* K2NaSb (P63/mmc): BEEF-vdW net moment 0.00 μB per atom
* CsPaF6 (Cmme): r2SCAN meta-GGA net moment 0.00 μB per atom
* WCl4 (tungsten tetrachloride) (Fdd2): r2SCAN+U+rVV10 net moment 0.00 μB per atom
* NaInS2 (Fd-3m): DFT (PBE) net moment 0.00 μB per atom